Computed values

* ScNbCoRu (#216): r2SCAN meta-GGA absorption of a small sphere in water (400 to 700 nm) 8.8 μm²/μm³, absorption of a small sphere in water (700 to 1350 nm) 4.6 μm²/μm³